DFT results

When a single Al adatom on V(110) is calculated with GGA-PBEsol, the nearest-neighbour distance to V at the saddle point for the most facile hop is 2.49 angstrom, the perpendicular height at the transition state for the most favourable hop, referenced to the clean surface's highest atom is 1.94 angstrom, the q_Bader at the saddle point of the easiest hop is 0.02 e and the magnitude of the adatom's Hirshfeld magnetic moment (spin only) at the easiest hop's transition state is 0.00 Bohr magnetons.